{"formula": "gas-phase dissociative ionization e⁻ + SiH2F(NsBu2) → SiHF(NsBu2) + H⁺ + 2 e⁻", "xc": "r²SCAN-D4//ωB97X-D3(BJ)", "remark": "not checked against measurements", "0 K thermochemical threshold energy [eV]": 17.42}
{"formula": "gas-phase ion-pair formation e⁻ + InH2(OMe) → InH(OMe)⁺ + H⁻ + e⁻", "xc": "ωB97M-V//ωB97X-D3(BJ)", "remark": "not checked against measurements", "0 K thermochemical threshold energy [eV]": 9.19}